When chalcopyrite copper aluminum disulfide [I4̄2d, No. 122] is calculated with r2SCAN's bands and phonons, by Fröhlich's formula, the Fröhlich coupling constant α of the more strongly coupled carrier (r2SCAN phonons) is 0.7.

We ran r2SCAN on wadeite-type Rb₂SnSi₃O₉ and found that its incompressibility is 80 GPa.

When hexagonal YAl₄N₅ [P6₃mc, No. 186] is calculated with HSE06, the computed direct band gap is 3.82 eV and the computed band gap in the presence of spin-orbit coupling is 3.75 eV.

We ran r2SCAN on hexagonal tricobalt nitride and found that its incompressibility is 203 GPa.

When the (100) surface of La6(NH2)2As5 [P21/c] is calculated with r2SCAN+D4, the E_vac − EF is 1.43 eV.

We ran r2SCAN on Ti21W2O48 [Pmm2] and found that its ΔHf is -3.16 eV atom⁻¹.

When tetragonal BaNbCN [P4/nmm, No. 129] is calculated with r2SCAN, the crystallographic density Dx is 6.07 g cm⁻³, the energy relative to competing phases is 43 meV/atom, the cohesive energy is 6.04 eV atom⁻¹ and the DOS at the Fermi level is 0.09 per eV per atom.

We ran r2SCAN on cubic Ba₄GeP₄ [P4̄3n, No. 218] and found that its net magnetization is 0.00 μ_B/atom.